Simulation summary

[LAK ΔSCF on r2SCAN geometries] amorphous InGaZnO4 (cooled at 270 K/ps), O atom (neighbours Ga at 1.86 Å (which has 4 O), In at 2.10 Å (5 O), In at 2.15 Å (5 O)), defect-free, quenched sample 1 (remark: not checked against measurements; a learned potential made the glass): core-level O 1s binding-energy shift (relative to its element's mean in the defect-free film) = -0.24 eV